DFT results

compound  symmetry  case  method  true shear stress (at 1.4% shear strain) [GPa]  true shear stress (at 3.5% shear strain) [GPa]  true shear stress (at 7% shear strain) [GPa]  true shear stress (at 10.5% shear strain) [GPa]  true shear stress (at 14% shear strain) [GPa]  true shear stress (at 17.5% shear strain) [GPa]
tantalum monocarbide  Fm-3m, No. 225  in shear on (001) along [110], other stresses relaxed  r2SCAN meta-GGA  2.68  6.76  13.5  19.7  25.6  30.9